Simulation summary

crystal  symmetry  system  functional  work function [eV]
MoPt$_{3}$Cu$_{2}$ intermetallic  No. 123  (101)-oriented surface, d$_{slab}$ = 5.3 Å  PBEsol  5.32
Ir$_{4}$CuGa$_{3}$ intermetallic  No. 139  (100)-oriented surface, d$_{slab}$ = 6.4 Å  HSE06  4.93
YSc$_{3}$Ni$_{4}$ intermetallic  No. 166  (10$\bar{1}$0)-oriented surface, d$_{slab}$ = 3.8 Å  HSE06  2.62
Ni$_{3}$Sn$_{2}$Sb$_{2}$ (nickel tin antimonide)  No. 8  (010)-oriented surface, d$_{slab}$ = 10.1 Å  PBEsol  4.60
CaRuP (calcium ruthenium phosphide)  No. 129  (100)-oriented surface, d$_{slab}$ = 12.1 Å  PBEsol  3.21
Ni2Cu13  P-1  (010) surface, 10.7 Å film  HISS  4.46
Mg$_{4}$ZrAg$_{5}$ intermetallic  No. 123  (110)-oriented surface, d$_{slab}$ = 9.0 Å  PBEsol  4.00
NbMo2  I4/mmm  (001) surface, 9.5 Å film  optPBE-vdW  4.11